- orthorhombic Sn2S3Te (#44), (010)-oriented surface, film thickness 8.0 Å: PBE surface energy γ 0.13 J/m2
- breithauptite (nickel antimonide), (11-20)-oriented surface, film thickness 3.9 Å: PBEsol surface energy γ 0.93 J/m2
- monoclinic YSc5N6 (#12), (100)-oriented surface, film thickness 14.3 Å: PBE (remark: doubtful: it includes the strain energy of another functional's geometry) surface energy γ 2.94 J/m2
- rhombohedral Al2PAs (#160), (11-20)-oriented surface, film thickness 15.8 Å: MACE-MPA-0 (machine-learned potential) surface energy γ 0.71 J/m2